Within rev-vdW-DF2, the (0 0 1) facet of CuNi4Se8 (F-43m) (slab thickness = 14.8 Å) is found to have a DOS near EF (about ±0.2 eV) of 0.607 states/eV per atom.
Within r2SCAN meta-GGA, a substitutional Ca impurity at the Mg site in BiMgBa2O6 (Fm-3m) (1 out of 4) is found to have a cell parameter a of 8.431 Å, an average of the 6 shortest interatomic distances from the doping site of 2.194 Å and a change in average atomic volume of 3.168 %.
A neutral Ti antisite on the Sc site in Al4Ti2Sc (I4/mmm) (pure-element reservoirs, 28-atom supercell) was studied in PET-MAD-S 1.6 (machine-learned potential), where its ΔEf equals 0.72 eV.
Within HSE06 hybrid DFT, the (10-10) facet of Ni2H (P-3m1) (slab thickness = 10.9 Å) is found to have a calculated electronic band gap of 0.00 eV.